Calculated properties

Task: estimate the r2SCAN with HSE06 band edges result for ScIr2 on AlGaN2(0001) (remark: this method failed its lab check).
Answer: n-type SBH 0.72 eV and p-type SBH 3.47 eV

Task: estimate the r2SCAN+rVV10 result for CuBS2(110) [I-42d]/Na2HgO2(110) [I4/mmm].
Answer: ideal work of separation (W_sep) 0.67 J/m2, minimum distance across the interface d_min 1.40 Å and interface dipole barrier 1.72 eV